hybrid DFT (HSE06) run on NbV4Pt5(101) surface (space group P4/mmm), 10.7 Å thick film (remark: doubtful: it includes the strain energy of another functional's geometry) finished: surface energy per unit area = 2.77 J/m^2
r2SCAN+D3(BJ)-ATM run on CdHgS2 (space group P3m1) finished: calculated maximum bandgap in the neighbourhood of the Fermi energy = 0.543 eV, calculated electronic gap between occupied and empty levels = 0.543 eV
DFT-PBEsol run on HfTiN(001) surface (space group C2/m), 9.7 Å thick film finished: E_vac − EF = 3.82 eV
DFT (r2SCAN) run on TaSi2 (space group P3_212), Sc atom occupying a Ta lattice site (ScTa), 1-in-9 replacement finished: lattice parameter a = 4.790 Å, unit-cell edge length c = 6.595 Å, average distance from the impurity site to the 10 nearest atoms = 2.723 Å, ΔV_atom/V_atom = 1.047 %